crystal & space group & case & method & remark & result \\
\hline
amorphous In-Ga oxide (In:Ga = 1:2) & - & In atom (bonded to 6 O; 3.87 Å from the defect) at an O vacancy (charge 0; the missing O was bonded to 1 In and 3 Ga; nearest metals Ga at 1.6 Å, Ga at 1.7 Å, Ga at 2.3 Å, In at 2.7 Å and Ga at 3.2 Å) & r²SCAN & such values missed their lab check, which had only other elements; a learned potential made the glass; the sign means little, as η is near 1 & ¹¹⁵In quadrupolar coupling constant C_Q -105 MHz; quadrupolar asymmetry parameter ηQ 0.95 \\
reaction Al(N(CH3)2)(acac)* → Al(N(CH3)2)* + acac* on Al/Cu-terminated θ-CuAl2(101) & - & acac: acetylacetonate & rev-vdW-DF2 & this method missed its lab check; DFT didn't follow the whole path & barrier height from the adsorbed reactant to the transition state 1.38 eV \\
GaAl3P4 & P-43m & Ag substituting for Ga (Ag_Ga), an ordered alloy & DD-RSH-CAM & - & emission bandwidth at room temperature for electron capture by a center of charge -1 0.24 eV \\
hexagonal lanthanum oxide & - & Co substituting for La (Co_La), net spin 3 μB at charge -1 and 2 μB at charge -2, in a metastable form at charge -1 & HSE06 & it has rearranged away from the named sites; a real capture probably passes through an excited state; the host also self-traps holes; such barriers missed their lab check, and real ones can be far lower & height of the crossing point above the initial-state minimum in the configuration coordinate diagram, hole capture at q = -2 1.55 eV; Marcus-theory energy barrier to hole capture, initial charge -2 1.34 eV \\
CH2CHCC* → CHCHCC* + H* on Rh(100) & - & - & harmonic transition-state theory on rev-vdW-DF2 & this method missed its lab check on barriers & log10 of the forward rate constant in s⁻¹ at 200 °C 9.8; log10 of the forward rate constant in s⁻¹ at 300 °C 10.4; log10 of the forward rate constant in s⁻¹ at 400 °C 10.8; common logarithm of the rate constant of the back reaction in s⁻¹ per site, at 300 °C and unit coverages 8.7 \\
amorphous In-Ga-Zn oxide (In:Ga:Zn = 1:1:4) & - & Zn atom (bonded to 4 O; 3.40 Å from the defect) at an O vacancy holding one H (charge +1; as H on metal; the missing O was bonded to 2 Ga and 2 Zn; nearest metals Ga at 1.8 Å, Ga at 1.9 Å, Zn at 2.5 Å, Zn at 2.7 Å and Zn at 3.3 Å) & HSE06 on r2SCAN geometries & such values missed their lab check; a learned potential made the glass; includes a lasting rearrangement of the glass & ⁶⁷Zn quadrupolar coupling constant C_Q 14.0 MHz \\
alpha-cristobalite SiO2 (101) surface carrying 4.9 × 10¹⁴ NH2/cm² & - & band of the antisymmetric N-H stretch of NH2 bonded to Si (2 modes per cell) at the reacting site after the step N-H* + HfCl4 → N-HfCl3* + HCl, 1.6 nm² cell & PBEsol & not checked against measurements; one of several forms of this termination; the product may have lower forms & integrated IR absorption intensity per cell, polarised along the surface normal 6.9 km/mol \\
bare m-HfO2(001) surface & - & C atom (bonded to 2 O, and to O and Hf of the surface) of intact adsorbed CO2, coverage 0.95 per nm² & PBEsol ΔSCF on r2SCAN+rVV10 geometries & not checked against measurements; the surface is metastable, as it has a lower form; less sure, as electrons probably drifted into a level that the hole pulls down & C 1s core-level shift with respect to C bound to 2 O atoms in gaseous CO2 -1.79 eV \\
AbC/BcA-stacked ZrSSe over PtSe2 (S, Zr and Se planes from the bottom up) & - & sites lettered from the bottom, anions in capitals, strained to a common lattice & r2SCAN+rVV10 & not checked against measurements & highest valence-band energy minus the top-side vacuum energy, at 0.21 of the way from the Γ point to the K point -6.084 eV; fraction of the VBM probability density in layer 1 from the bottom 86 %; fraction of the VBM probability density in layer 2 from the bottom 14 %; conduction band minimum at M relative to the top vacuum level -5.234 eV; contribution of layer 1 from the bottom to the conduction band minimum 1 %; contribution of layer 2 from the bottom to the conduction band minimum 99 % \\
As on the Si site at the coincidence interface between B20 CoSi(001) and N-terminated TiN(111) & - & one solute atom per 1.15 nm², matched at 6:15 surface cells, rotated by 0°, TiN strained by 1.5% and -2.4% & r²SCAN & not checked against measurements; an idealized interface, with no sites tried inside the TiN; r2SCAN probably overstates its magnetism; may not be fully relaxed; the host has moments that may be an artifact; the interface was relaxed in a higher electronic state & free-surface segregation energy (substitutional, bulk CoSi reference, solute on the CoSi fracture face, negative = binding) -1.73 eV \\
(NH2 + H)/AlN(10-10) at full coverage (one NH2 atop each surface Al, one H atop each surface N) & - & band of the Al-N stretch of NH bonded to Al and Hf (mixed with the Hf-N stretch of NH bonded to Al and Hf; wag of NH2 bonded to Al and Hf; one mode per cell) at the reacting site after the step N-H* + HfCl4 → N-HfCl3* + HCl, 0.9 nm² cell & r2SCAN+rVV10 & noisy force constants; the product may have lower forms & proportion of the band due to the named motion 33 % \\
bare (010)-oriented β-Ga2O3 surface & - & surface Ga atom (bonded to 3 O, and to C of the adsorbate; 0.2 Å below the adsorbate-free surface's top heavy atom) beside reacted hexafluorobutadiene (split into F (on Ga) and C4F5 (on Ga and O)), coverage 0.73 per nm² & PBEsol ΔSCF on r2SCAN+rVV10 geometries & its lab check passed, but had no case like this; the surface is metastable, as it has a lower form; its calibration, in a metal, may not carry over; other products may be lower & BE(Ga 2p3/2) relative to E_vac of the surface prior to adsorption (single-line experimental calibration) 1122.61 eV \\
transition state for gas-phase abstraction from RhH(CO)4 by atomic bromine to give Rh(CO)4 and HBr & - & doublet path & ωB97X-D3(BJ) & - & d(Rh–H) of the breaking bond 1.63 Å; Mayer bond order of the breaking Rh–H bond 0.58; interatomic distance R(Br-H) of the incipient bond 1.91 Å; Mayer bond order (MBO) of the Br–H bond being formed 0.29 \\
B substituting for Si, plus added H, near the SiO2/Si(001) interface in structural model 2 & - & 8.0 Å into the Si from interface 1 & HSE06 & one site in one model & total spin magnetization in charge state -1 1 Bohr magnetons; Hirshfeld spin moment of the Si atom carrying the most spin, charge state -1 0.24 Bohr magnetons \\
gallium arsenide & - & interstitial Rh (Rh_i), net spin 2 μB at charge +1 and 1 μB at charge 0 & HSE06 & other motions may carry the capture; such barriers missed their lab check, and real ones can be far lower & electron capture barrier from Marcus theory (initial charge state +1) 0.20 eV \\
near-interface O_i at the GaN(0001)/Al2O3 interface & - & 3.8 Å into the amorphous Al2O3 from interface 1, the Ga face, (0001), of GaN against Al2O3, bonded to 2 Al + 1 O at charge 0, bonded to 3 Al at charge -2, Fermi level at the VBM of GaN, against O2 molecules & r²SCAN & one site in one model; not checked against measurements & defect formation energy E_f for q = 0 0.50 eV; defect formation energy E_f for q = -1 1.07 eV; defect formation energy E_f for q = -2 1.53 eV \\
rocksalt zirconium nitride & - & vacancy–Sn defect pair (v_Zr–Sn_Zr), in the lowest form on its migration path & RPBE & a rival form or path lies close; not checked against measurements & relaxation volume ΔV_rel 0.2 Å3 \\
gallium nitride & - & Mn–Ca defect pair (Mn_Ga–Ca_Ga), charge +1, spin 1, about Cs symmetry, nucleus: Ga with 4 N at 1.92 to 2.02 Å, 3.17 Å from the atom with the most spin, mean of 2 alike & HSE06 & the isotropic part lacks core polarization & smallest-magnitude principal value of the ⁶⁹Ga hyperfine tensor 24.4 MHz; middle principal value of A(⁶⁹Ga) by magnitude 24.8 MHz; principal value of A(⁶⁹Ga) with the greatest magnitude 30.4 MHz \\
product complex of the gas-phase abstraction Ru(C6H6)(chd) + F → Ru(cyclo[CH2CHCHCHCHCH])(C6H6) + HF & - & doublet; chd: 1,3-cyclohexadiene & ωB97X-D3(BJ) & - & carbon–hydrogen distance for the bond that the reaction cleaves 2.26 Å; Mayer bond order (MBO) of the C–H bond cleaved during the reaction 0.05; separation of the fluorine and hydrogen atoms between which the reaction forms a bond 0.94 Å; F–H Mayer BO (bond made in the reaction) 0.90 \\
gas-phase abstraction pathway from Ti(CH3)Cl3 + Cl to Ti(CH2)Cl3 + HCl & - & - & r2SCAN-D4//ωB97X-D3(BJ) & the same calculation in ωB97M-V missed its lab check on activation energies; the saddle lies below the separated products & activation enthalpy ΔH‡ at 298 K for the doublet pathway from isolated reactants -37.4 kJ mol⁻¹ \\
MgZnSe2 & P-4m2 & Ir on Mg's site, an ordered alloy & r2SCAN+rVV10 with HSE06 band edges & - & E_ZPL (electron capture, initial charge +1) 1.82 eV; structural relaxation energy after a defect of charge +1 captures an electron 0.35 eV; average vibrational quantum for electron capture by a centre of charge +1 23 meV; HR factor S, lower limit (e⁻ capture, charge state +1) 15.0; classical electron capture barrier for charge state +1 1.57 eV; emission bandwidth at room temperature for electron capture by a center of charge +1 0.33 eV \\
CH3CH(CH3)CH3* → CH3C(CH3)CH3* + H* on Al/Ru-terminated RuAl(110) & - & - & r2SCAN+rVV10//rev-vdW-DF2 & not checked against measurements; the slab's lower magnetic state isn't used & reaction energy with each species adsorbed separately 0.00 eV \\
monoclinic ZrO2 & P21/c & Ga on Zr's site next to a vacancy of O, charge 0, spin 1/2, on the O site with 3 Zr at a mean 2.09 Å, about C1 symmetry, nucleus: Zr with 6 O at 2.04 to 2.28 Å, 3.48 Å from the atom with the most spin & PBEsol on HSE06 geometries & hardly checked against measurements for such a metal; this charge is never the stable one; the orbital term is left out, and may be large; the isotropic part lacks core polarization & ⁹¹Zr anisotropic hyperfine coupling constant b (A∥ = a + 2b) -9.25 MHz \\
As vacancy near the interface of Al2O3 on an As-terminated GaAs(001) surface & - & 9.4 Å into the GaAs from interface 1, the upper As-terminated (001) face of GaAs against Al2O3, at a site bonded to 4 Ga, Fermi level at the VBM of GaAs, against grey As & r²SCAN & one site in one model; not checked against measurements & defect formation energy E_f for q = +3 3.78 eV; defect formation energy E_f for q = +2 3.63 eV; defect formation energy E_f for q = +1 3.18 eV; defect formation energy E_f for q = 0 3.66 eV; defect formation energy E_f for q = -1 4.09 eV \\
ruthenium monosilicide & Pm-3m & Ge diffusing by the vacancy mechanism, on Si's site, paired with a vacancy of Si & optB86b-vdW on r2SCAN geometries & not checked against measurements; activation energies built on it missed their lab check & Em (3D) 1.76 eV; energy of the highest solute–vacancy exchange transition state above the lowest-energy solute–vacancy pair 1.73 eV \\
4H-silicon carbide & P6_3mc & Be–B defect pair (Be_Si–B_Si), 4H polytype, charge 0, spin 1/2, on the hexagonal site of Si and the hexagonal site of Si, about C1 symmetry, nucleus: Si with 4 C at 1.86 to 1.90 Å, 1.86 Å from the atom with the most spin & r2SCAN on HSE06 geometries & the cell is far too small for this state & net spin within the atom's Voronoi cell 0.000 electrons \\
CF3C(O)2CC(CF3)O/Ir(100) & - & - & r2SCAN+rVV10//rev-vdW-DF2 & the same calculation in rev-vdW-DF2 missed its lab check & E_form using H2O, CH4, HF and H2 gases as references 9.42 eV \\
aqueous Mo-O scission with H2SO4 as the etching species (MoO2(OH)-OMoO2OH cluster for MoO3) & - & 3 further explicit waters, etchant at 1 mol/L, its parts already together, a path on which the metal first binds the new group & ωB97M-V/SMD//B3LYP-D4 & this method missed its lab check; includes the metal's uptake of water; the metal may hold too few waters; forms with a further bridge, which can be much lower, were left out & ΔGRC relative to isolated reactants (T = 25 °C) -5.9 kJ mol⁻¹; ΔG‡(TS1) vs. separated reactants (Mo–O formation, 25 °C) 11.3 kJ mol⁻¹; free-energy difference at 25 °C (first intermediate, with the bond intact and a non-water entering group attached to the metal, minus separated reactants) -10.3 kJ mol⁻¹; ΔG(separated reactants → TS2) at 25 °C (H transfer) 16.3 kJ mol⁻¹; relative free energy of the bond-intact second intermediate bearing a new non-aqua ligand on the metal (25 °C, sum of isolated reactants set to zero) 13.6 kJ mol⁻¹; free energy of the third transition state (Mo-O bond breaking) with respect to the isolated reactants at 25 °C 29.3 kJ mol⁻¹ \\
amorphous In-Ga-Zn-O (In:Ga:Zn = 1:4:1) & - & O atom (neighbours Ga at 1.85 Å (which has 4 O), In at 2.06 Å (4 O), Zn at 2.06 Å (4 O); 3.37 Å from the defect) at an O vacancy (charge +2; the missing O was bonded to 1 In, 1 Ga and 1 Zn; nearest metals Ga at 2.0 Å, Zn at 2.3 Å, In at 2.8 Å, Ga at 3.1 Å and Zn at 3.1 Å), 1 eV broadening, energy scale calibrated to ZnO's measured peak & LAK with a full core hole on r2SCAN geometries & such values missed their lab check; a learned potential made the glass; includes a lasting rearrangement of the glass & E_onset (O K-edge, σ = 0.25 Mb) 531.45 eV; O K-edge XAS intensity-weighted average energy (IWAE, 528–548 eV) 538.32 eV; O K-edge XANES peak energy (peak 1 of 3) 534.1 eV; E_peak (O K-edge XAS, 2nd of 3 peaks) 536.6 eV; position of the 3rd of 3 oxygen K-edge X-ray absorption peaks 542.1 eV \\
substitutional Co on Al sites at the NiAl(110)/TaN(0001) interface (WC-type TaN, Ta-terminated) & - & substituting on the most open Al site, one solute atom per 1.51 nm², matched at 13:20 surface cells, rotated by 16.1°, TaN strained by 1.5% and -0.6% & r²SCAN & not checked against measurements; an idealized interface, with no sites tried inside the TaN & ΔE_seg from a substitutional site in bulk NiAl (negative = attractive) -0.42 eV \\
silicon & - & S–As defect pair (S_Si–As_Si), charge 0, spin 1/2, about Cs symmetry, nucleus: Si with 4 Si at 2.36 to 2.37 Å, 5.88 Å from the atom with the most spin, mean of 2 alike & DD-PBE0 on HSE06 geometries & the cell is far too small for this state; the isotropic part lacks core polarization & ²⁹Si isotropic hf coupling (Axx + Ayy + Azz)/3 -19.5 MHz; ²⁹Si anisotropic HFCC A_aniso (A∥ = A_iso + 2A_aniso) -0.46 MHz \\
unsupported ultrathin film of rutile-phase TiO2 (P42/mnm) consisting of 6 cation planes parallel to (110) & - & 2×1 cell, bare, doped with 2 N for O and 1 O vacancy per 38 Å² cell, dopants in the second cation layer & r2SCAN on r2SCAN+rVV10 geometries & not checked against measurements & solution energy with NH3 consumed and H2O released 2.893 eV per N; change in the vacuum level difference across the slab relative to the undoped slab (surface closer to the dopants minus surface farther away) -1.01 eV \\